{"compound": "ordered SnTe0.8Se0.2", "space_group": "I4/mmm", "method": "r2SCAN+rVV10", "orbital-resolved DOS at EF for Sn 5s (eV⁻¹ per Sn atom)": 0.003, "orbital-resolved DOS at EF for Sn 5p (eV⁻¹ per Sn atom)": 0.026, "orbital-resolved DOS at EF for Te 5s (eV⁻¹ per Te atom)": 0.002, "orbital-resolved DOS at EF for Te 5p (eV⁻¹ per Te atom)": 0.008, "orbital-resolved DOS at EF for Se 4p (eV⁻¹ per Se atom)": 0.005}